Relaxed structures from a DFT study of an α-In2Se3-type monolayer of Al2SeTe2 (Se-Al-Te-Al-Te from the bottom)

They can include metastable forms, forms that only their symmetry keeps from distorting, and reference structures, such as a clean host or a free molecule. Many lattices were held, and may come from another functional.

A free-standing sheet (2 Al, 1 Se and 2 Te atoms), relaxed in r2SCAN+rVV10:
5
Lattice="3.4293 -1.9799 0 3.4293 1.9799 0 0 0 21" pbc="T T F"
Se 5.487 0 7.418
Al 0.914 0 8.524
Te 3.201 0 10.454
Al 5.487 0 12.36
Te 0.914 0 13.743

A free-standing sheet (2 Al, 1 Se and 2 Te atoms), relaxed in r2SCAN+rVV10:
5
Lattice="3.4293 -1.9799 0 3.4293 1.9799 0 0 0 21" pbc="T T F"
Se 5.03 0.791 7.145
Al 3.886 -1.19 8.293
Te 2.742 0.791 10.031
Al 2.745 0.794 12.562
Te 5.03 0.794 13.867

A free-standing sheet (2 Al, 1 Se and 2 Te atoms), relaxed in r2SCAN+rVV10:
5
Lattice="3.4293 -1.9799 0 3.4293 1.9799 0 0 0 21" pbc="T T F"
Se 0 0 7.191
Al 2.286 0 8.216
Te 2.286 0 10.749
Al 4.573 0 12.468
Te 0.001 0 13.875

A free-standing sheet (2 Al, 1 Se and 2 Te atoms), relaxed in r2SCAN+rVV10 with the lattice free:
5
Lattice="3.3436 -1.9305 0 3.3436 1.9305 0 0 0 21" pbc="T T F"
Se 5.35 0 7.364
Al 0.892 0 8.5
Te 3.121 0 10.476
Al 5.35 0 12.345
Te 0.892 0 13.815

A free-standing sheet (2 Al, 1 Se and 2 Te atoms), relaxed in r2SCAN+rVV10 with the lattice free:
5
Lattice="3.4409 -2.0024 0 3.3806 1.8976 0 0 0 21" pbc="T T F"
Se 5.507 -0.198 7.351
Al 0.971 -0.213 8.464
Te 2.782 0.151 10.463
Al 5.634 -0.01 12.414
Te 1.023 0.025 13.809

A free-standing sheet (2 Al, 1 Se and 2 Te atoms), relaxed in r2SCAN+rVV10 with the lattice free:
5
Lattice="3.4291 -1.9809 0 3.4299 1.9793 0 0 0 21" pbc="T T F"
Se 3.43 -1.98 7.191
Al 2.286 0 8.216
Te 2.286 -0.001 10.749
Al 4.572 -0.002 12.468
Te 3.43 1.979 13.875

A free-standing sheet (2 Al, 1 Se and 2 Te atoms), relaxed in r2SCAN+rVV10 with the lattice free:
5
Lattice="3.4124 -1.9492 0 3.4124 1.9492 0 0 0 21" pbc="T T F"
Se 5.574 0 7.348
Al 1.021 0 8.446
Te 2.749 0 10.475
Al 5.6 0 12.416
Te 0.98 0 13.816

A free-standing sheet (2 Al, 1 Se and 2 Te atoms), relaxed in r2SCAN+rVV10 with the lattice free:
5
Lattice="3.4318 -1.9813 0 3.4318 1.9813 0 0 0 21" pbc="T T F"
Se 2.745 0 7.165
Al 5.033 0 8.183
Te 5.033 0 10.713
Al 2.745 0 12.435
Te 0.458 0 13.838

A free-standing sheet (2 Al, 1 Se and 2 Te atoms), relaxed in r2SCAN+rVV10 with the lattice free:
5
Lattice="3.4339 -1.9825 0 3.4339 1.9825 0 0 0 21" pbc="T T F"
Se 5.036 0.793 7.301
Al 3.892 -1.19 8.447
Te 2.747 0.793 10.184
Al 2.747 0.793 12.715
Te 5.036 0.793 14.018

A free-standing sheet (2 Al, 1 Se and 2 Te atoms), relaxed in r2SCAN+rVV10 while held at one point of the path of reversal:
5
Lattice="3.4293 -1.9799 0 3.4293 1.9799 0 0 0 21" pbc="T T F"
Se 5.487 0 7.419
Al 0.914 0 8.538
Te 3.201 0 10.423
Al 5.487 0 12.374
Te 0.914 0 13.746

A free-standing sheet (2 Al, 1 Se and 2 Te atoms), relaxed in r2SCAN+rVV10 while held at one point of the path of reversal:
5
Lattice="3.4293 -1.9799 0 3.4293 1.9799 0 0 0 21" pbc="T T F"
Se 5.579 0.055 7.29
Al 1.009 0.082 8.373
Te 2.754 -0.05 10.393
Al 5.65 -0.045 12.336
Te 1.01 -0.043 13.724

A free-standing sheet (2 Al, 1 Se and 2 Te atoms), relaxed in r2SCAN:
5
Lattice="3.4423 -1.9874 0 3.4423 1.9874 0 0 0 21" pbc="T T F"
Se 5.508 0 7.42
Al 0.918 0 8.521
Te 3.213 0 10.453
Al 5.508 0 12.365
Te 0.918 0 13.741

A free-standing sheet (2 Al, 1 Se and 2 Te atoms), relaxed in r2SCAN:
5
Lattice="3.4423 -1.9874 0 3.4423 1.9874 0 0 0 21" pbc="T T F"
Se 5.049 0.794 7.149
Al 3.9 -1.194 8.293
Te 2.753 0.794 10.031
Al 2.755 0.796 12.565
Te 5.049 0.796 13.863

A free-standing sheet (2 Al, 1 Se and 2 Te atoms), relaxed in r2SCAN:
5
Lattice="3.4423 -1.9874 0 3.4423 1.9874 0 0 0 21" pbc="T T F"
Se 0 0 7.195
Al 2.295 0 8.214
Te 2.295 0 10.75
Al 4.59 0 12.469
Te 0 0 13.872

A free-standing sheet (2 Al, 1 Se and 2 Te atoms), relaxed in r2SCAN:
5
Lattice="3.4423 -1.9874 0 3.4423 1.9874 0 0 0 21" pbc="T T F"
Se 2.754 0 7.167
Al 5.049 0 8.181
Te 5.049 0 10.713
Al 2.754 0 12.437
Te 0.459 0 13.836

A free-standing sheet (2 Al, 1 Se and 2 Te atoms), relaxed in r2SCAN with the lattice free:
5
Lattice="3.3545 -1.9367 0 3.3545 1.9367 0 0 0 21" pbc="T T F"
Se 5.367 0 7.364
Al 0.895 0 8.495
Te 3.131 0 10.476
Al 5.367 0 12.352
Te 0.895 0 13.814

A free-standing sheet (2 Al, 1 Se and 2 Te atoms), relaxed in r2SCAN with the lattice free:
5
Lattice="3.4569 -2.0103 0 3.3943 1.9015 0 0 0 21" pbc="T T F"
Se 5.536 -0.203 7.35
Al 0.98 -0.218 8.458
Te 2.779 0.15 10.463
Al 5.664 -0.01 12.419
Te 1.028 0.026 13.81

A free-standing sheet (2 Al, 1 Se and 2 Te atoms), relaxed in r2SCAN with the lattice free:
5
Lattice="3.4423 -1.9875 0 3.4423 1.9875 0 0 0 21" pbc="T T F"
Se 6.884 0 7.195
Al 2.294 0 8.214
Te 2.295 0 10.75
Al 4.59 0 12.469
Te 0.001 0 13.872

A free-standing sheet (2 Al, 1 Se and 2 Te atoms), relaxed in r2SCAN with the lattice free:
5
Lattice="3.4445 -1.9887 0 3.4445 1.9887 0 0 0 21" pbc="T T F"
Se 2.756 0 7.168
Al 5.052 0 8.181
Te 5.052 0 10.714
Al 2.756 0 12.437
Te 0.459 0 13.835

A free-standing sheet (2 Al, 1 Se and 2 Te atoms), relaxed in r2SCAN with the lattice free:
5
Lattice="3.4471 -1.9902 0 3.4471 1.9902 0 0 0 21" pbc="T T F"
Se 5.056 0.796 7.305
Al 3.907 -1.194 8.447
Te 2.758 0.796 10.184
Al 2.758 0.796 12.718
Te 5.056 0.796 14.014

A free-standing sheet (2 Al, 1 Se and 2 Te atoms), relaxed in r2SCAN while held at one point of the path of reversal:
5
Lattice="3.4423 -1.9874 0 3.4423 1.9874 0 0 0 21" pbc="T T F"
Se 5.508 0 7.421
Al 0.918 0 8.534
Te 3.213 0 10.423
Al 5.508 0 12.378
Te 0.918 0 13.744

A free-standing sheet (2 Al, 1 Se and 2 Te atoms), relaxed in r2SCAN while held at one point of the path of reversal:
5
Lattice="3.4423 -1.9874 0 3.4423 1.9874 0 0 0 21" pbc="T T F"
Se 5.61 0.066 7.287
Al 1.024 0.095 8.362
Te 2.746 -0.048 10.396
Al 5.672 -0.057 12.343
Te 1.011 -0.057 13.727

A free-standing sheet (2 Al, 1 Se and 2 Te atoms), relaxed in PBEsol with the lattice free:
5
Lattice="3.4142 -1.9712 0 3.4142 1.9712 0 0 0 21" pbc="T T F"
Se 0 0 7.242
Al 2.276 0 8.293
Te 2.276 0 10.836
Al 4.552 0 12.53
Te 0 0 13.949

A free-standing sheet (2 Al, 1 Se and 2 Te atoms), relaxed in PBEsol:
5
Lattice="3.4142 -1.9712 0 3.4142 1.9712 0 0 0 21" pbc="T T F"
Se 5.463 0 7.417
Al 0.91 0 8.534
Te 3.187 0 10.472
Al 5.463 0 12.318
Te 0.91 0 13.759

A free-standing sheet (2 Al, 1 Se and 2 Te atoms), relaxed in PBEsol:
5
Lattice="3.4142 -1.9712 0 3.4142 1.9712 0 0 0 21" pbc="T T F"
Se 3.414 -1.97 7.152
Al 2.276 0.001 8.204
Te 2.276 -0.001 10.746
Al 4.553 -0.001 12.441
Te 0 0 13.86

A free-standing sheet (2 Al, 1 Se and 2 Te atoms), relaxed in PBEsol:
5
Lattice="3.4142 -1.9712 0 3.4142 1.9712 0 0 0 21" pbc="T T F"
Se 5.007 0.786 7.135
Al 3.869 -1.186 8.298
Te 2.73 0.786 10.011
Al 2.733 0.793 12.552
Te 5.008 0.793 13.877

A free-standing sheet (2 Al, 1 Se and 2 Te atoms), relaxed in PBEsol:
5
Lattice="3.4142 -1.9712 0 3.4142 1.9712 0 0 0 21" pbc="T T F"
Se 5.544 0 7.39
Al 0.988 0 8.494
Te 2.822 0 10.465
Al 5.592 0 12.376
Te 0.987 0 13.775

A free-standing sheet (2 Al, 1 Se and 2 Te atoms), relaxed in PBEsol:
5
Lattice="3.4142 -1.9712 0 3.4142 1.9712 0 0 0 21" pbc="T T F"
Se 2.731 0 7.153
Al 5.007 0 8.198
Te 5.007 0 10.736
Al 2.731 0 12.435
Te 0.455 0 13.85

A free-standing sheet (2 Al, 1 Se and 2 Te atoms), relaxed in PBEsol with the lattice free:
5
Lattice="3.3252 -1.9198 0 3.3252 1.9198 0 0 0 21" pbc="T T F"
Se 5.32 0 7.366
Al 0.887 0 8.523
Te 3.103 0 10.474
Al 5.32 0 12.322
Te 0.887 0 13.815

A free-standing sheet (2 Al, 1 Se and 2 Te atoms), relaxed in PBEsol with the lattice free:
5
Lattice="3.3954 -1.9801 0 3.3518 1.904 0 0 0 21" pbc="T T F"
Se 5.453 -0.141 7.362
Al 0.961 -0.151 8.498
Te 2.835 0.13 10.465
Al 5.516 -0.019 12.38
Te 0.979 0.004 13.795

A free-standing sheet (2 Al, 1 Se and 2 Te atoms), relaxed in PBEsol with the lattice free:
5
Lattice="3.3202 -1.9092 0 3.3635 1.9825 0 0 0 21" pbc="T T F"
Se 5.39 0.136 7.363
Al 0.961 0.143 8.504
Te 2.932 -0.198 10.473
Al 5.382 0.052 12.361
Te 0.929 0.038 13.8

A free-standing sheet (2 Al, 1 Se and 2 Te atoms), relaxed in PBEsol with the lattice free:
5
Lattice="3.3799 -1.937 0 3.3799 1.937 0 0 0 21" pbc="T T F"
Se 5.465 0 7.367
Al 0.952 0 8.498
Te 2.815 0 10.458
Al 5.549 0 12.38
Te 0.992 0 13.798

A free-standing sheet (2 Al, 1 Se and 2 Te atoms), relaxed in PBEsol with the lattice free:
5
Lattice="3.4177 -1.9732 0 3.4177 1.9732 0 0 0 21" pbc="T T F"
Se 2.734 0 7.155
Al 5.013 0 8.198
Te 5.013 0 10.737
Al 2.734 0 12.434
Te 0.456 0 13.848

A free-standing sheet (2 Al, 1 Se and 2 Te atoms), relaxed in PBEsol with the lattice free:
5
Lattice="3.418 -1.9734 0 3.418 1.9734 0 0 0 21" pbc="T T F"
Se 5.013 0.789 7.288
Al 3.874 -1.184 8.449
Te 2.734 0.789 10.162
Al 2.734 0.789 12.703
Te 5.013 0.789 14.026

A free-standing sheet (2 Al, 1 Se and 2 Te atoms), relaxed in PBEsol while held at one point of the path of reversal:
5
Lattice="3.4142 -1.9712 0 3.4142 1.9712 0 0 0 21" pbc="T T F"
Se 5.463 0 7.418
Al 0.91 0 8.552
Te 3.187 0 10.423
Al 5.463 0 12.347
Te 0.91 0 13.76

A free-standing sheet (2 Al, 1 Se and 2 Te atoms), relaxed in PBEsol while held at one point of the path of reversal:
5
Lattice="3.4142 -1.9712 0 3.4142 1.9712 0 0 0 21" pbc="T T F"
Se 5.526 0.011 7.315
Al 0.97 0.016 8.42
Te 2.822 -0.01 10.383
Al 5.609 -0.009 12.299
Te 1.005 -0.008 13.699

A free-standing sheet (2 Al, 1 Se and 2 Te atoms), relaxed in PBEsol while held at one point of the path of reversal:
5
Lattice="3.4142 -1.9712 0 3.4142 1.9712 0 0 0 21" pbc="T T F"
Se 5.466 -0.096 7.306
Al 0.937 -0.106 8.412
Te 3.315 0.343 10.384
Al 5.369 -0.091 12.294
Te 0.846 -0.05 13.693

A free-standing sheet (2 Al, 1 Se and 2 Te atoms), relaxed in LDA with the lattice free:
5
Lattice="3.3913 -1.958 0 3.3913 1.958 0 0 0 21" pbc="T T F"
Se 0 0 7.264
Al 2.261 0 8.304
Te 2.261 0 10.832
Al 4.522 0 12.519
Te 0 0 13.932

A free-standing sheet (2 Al, 1 Se and 2 Te atoms), relaxed in LDA:
5
Lattice="3.3913 -1.958 0 3.3913 1.958 0 0 0 21" pbc="T T F"
Se 5.426 0 7.436
Al 0.904 0 8.543
Te 3.165 0 10.472
Al 5.426 0 12.307
Te 0.904 0 13.742

A free-standing sheet (2 Al, 1 Se and 2 Te atoms), relaxed in LDA:
5
Lattice="3.3913 -1.958 0 3.3913 1.958 0 0 0 21" pbc="T T F"
Se 3.391 -1.957 7.172
Al 2.261 0.001 8.213
Te 2.261 -0.001 10.74
Al 4.522 -0.001 12.428
Te 0 0 13.84

A free-standing sheet (2 Al, 1 Se and 2 Te atoms), relaxed in LDA:
5
Lattice="3.3913 -1.958 0 3.3913 1.958 0 0 0 21" pbc="T T F"
Se 4.974 0.78 7.154
Al 3.842 -1.179 8.307
Te 2.712 0.781 10.014
Al 2.715 0.788 12.541
Te 4.975 0.788 13.858

A free-standing sheet (2 Al, 1 Se and 2 Te atoms), relaxed in LDA:
5
Lattice="3.3913 -1.958 0 3.3913 1.958 0 0 0 21" pbc="T T F"
Se 5.506 0 7.409
Al 0.981 0 8.503
Te 2.804 0 10.464
Al 5.554 0 12.366
Te 0.981 0 13.758

A free-standing sheet (2 Al, 1 Se and 2 Te atoms), relaxed in LDA:
5
Lattice="3.3913 -1.958 0 3.3913 1.958 0 0 0 21" pbc="T T F"
Se 2.713 0 7.173
Al 4.974 0 8.207
Te 4.974 0 10.73
Al 2.713 0 12.422
Te 0.452 0 13.831

A free-standing sheet (2 Al, 1 Se and 2 Te atoms), relaxed in LDA with the lattice free:
5
Lattice="3.3054 -1.9084 0 3.3054 1.9084 0 0 0 21" pbc="T T F"
Se 5.289 0 7.386
Al 0.881 0 8.533
Te 3.085 0 10.473
Al 5.289 0 12.311
Te 0.881 0 13.796

A free-standing sheet (2 Al, 1 Se and 2 Te atoms), relaxed in LDA with the lattice free:
5
Lattice="3.3671 -1.9656 0 3.3247 1.8914 0 0 0 21" pbc="T T F"
Se 5.396 -0.138 7.382
Al 0.945 -0.147 8.509
Te 2.837 0.141 10.464
Al 5.464 -0.022 12.363
Te 0.971 -0.008 13.781

A free-standing sheet (2 Al, 1 Se and 2 Te atoms), relaxed in LDA with the lattice free:
5
Lattice="3.3028 -1.896 0 3.3462 1.9695 0 0 0 21" pbc="T T F"
Se 5.362 0.136 7.383
Al 0.953 0.143 8.513
Te 2.901 -0.186 10.472
Al 5.367 0.045 12.351
Te 0.931 0.032 13.782

A free-standing sheet (2 Al, 1 Se and 2 Te atoms), relaxed in LDA with the lattice free:
5
Lattice="3.3593 -1.9257 0 3.3593 1.9257 0 0 0 21" pbc="T T F"
Se 5.431 0 7.387
Al 0.946 0 8.507
Te 2.798 0 10.458
Al 5.515 0 12.369
Te 0.986 0 13.779

A free-standing sheet (2 Al, 1 Se and 2 Te atoms), relaxed in LDA with the lattice free:
5
Lattice="3.395 -1.9601 0 3.395 1.9601 0 0 0 21" pbc="T T F"
Se 2.716 0 7.175
Al 4.979 0 8.207
Te 4.979 0 10.731
Al 2.716 0 12.421
Te 0.453 0 13.829

A free-standing sheet (2 Al, 1 Se and 2 Te atoms), relaxed in LDA with the lattice free:
5
Lattice="3.3952 -1.9602 0 3.3952 1.9602 0 0 0 21" pbc="T T F"
Se 4.98 0.784 7.309
Al 3.848 -1.176 8.461
Te 2.716 0.784 10.167
Al 2.716 0.784 12.693
Te 4.98 0.784 14.008

A free-standing sheet (2 Al, 1 Se and 2 Te atoms), relaxed in LDA while held at one point of the path of reversal:
5
Lattice="3.3913 -1.958 0 3.3913 1.958 0 0 0 21" pbc="T T F"
Se 5.426 0 7.435
Al 0.904 0 8.562
Te 3.165 0 10.42
Al 5.426 0 12.338
Te 0.904 0 13.745

A free-standing sheet (2 Al, 1 Se and 2 Te atoms), relaxed in LDA while held at one point of the path of reversal:
5
Lattice="3.3913 -1.958 0 3.3913 1.958 0 0 0 21" pbc="T T F"
Se 5.489 0.011 7.333
Al 0.964 0.016 8.429
Te 2.805 -0.009 10.382
Al 5.571 -0.009 12.288
Te 0.998 -0.008 13.68

A free-standing sheet (2 Al, 1 Se and 2 Te atoms), relaxed in LDA while held at one point of the path of reversal:
5
Lattice="3.3913 -1.958 0 3.3913 1.958 0 0 0 21" pbc="T T F"
Se 5.429 -0.094 7.324
Al 0.929 -0.105 8.42
Te 3.295 0.338 10.383
Al 5.333 -0.09 12.282
Te 0.84 -0.049 13.674

A free-standing sheet (2 Al, 1 Se and 2 Te atoms), loosely relaxed in r2SCAN+rVV10:
5
Lattice="3.4293 -1.9799 0 3.4293 1.9799 0 0 0 21" pbc="T T F"
Se 2.698 -0.011 7.16
Al 4.985 -0.011 8.179
Te 4.98 0.004 10.709
Al 2.694 0.007 12.434
Te 0.408 0.006 13.837
